Calculated properties

According to r2SCAN meta-GGA, Rh2CuSb [Fm-3m] (remark: elastically unstable) has a ρ_calc of 11.1 g/cm³.
According to r2SCAN meta-GGA, Hf2MnSi2 [C2/m] has a magnitude of the Mn spin magnetic moment with spin-orbit coupling of 2.60 μ_B.